Computed values

crystal & space group & method & result \\
\hline
Cs2Co2O5 & C2 & r2SCAN+U & D$_{calc}$ 4.11 g/cm^3; energy relative to the most stable decomposition products 100 meV/atom \\
manganese silver oxide MnAg$_{7}$O$_{2}$ & R$\bar{3}$m, rhombohedral & r2SCAN & D$_{calc}$ 9.18 g/cm^3; energy relative to the most stable decomposition products 32 meV/atom; cohesive energy of the solid 3.47 eV per atom; electronic DOS g(E$_{F}$) 0.32 per eV per atom \\
silver mercury chloride Ag$_{5}$Hg$_{2}$Cl$_{9}$ & P$\bar{1}$, triclinic & r2SCAN & D$_{calc}$ 5.43 g/cm^3; cohesive energy of the solid 2.35 eV per atom \\
LaOsSi3 & I4mm & PBE & D$_{calc}$ 7.43 g/cm^3; energy relative to the most stable decomposition products -20 meV/atom; cohesive energy of the solid 5.90 eV per atom; electronic DOS g(E$_{F}$) 0.40 per eV per atom \\